Formula; Functional; Remark; Log10 of the forward rate constant in s⁻¹ (200 °C); Log10 of the forward rate constant in s⁻¹ (300 °C); Log10 of the forward rate constant in s⁻¹ (400 °C); Log10 of the backward rate constant in s⁻¹ (300 °C, per site at unit coverages)
Ta(HBr)(NH)Br2* dissociation into Ta(NH)Br2* + HBr* on the nitrogen-terminated (10-11) surface of ε-TaN; harmonic transition-state theory on rev-vdW-DF2; this method missed its lab check on barriers; 8.7; 9.4; 9.9; 4.2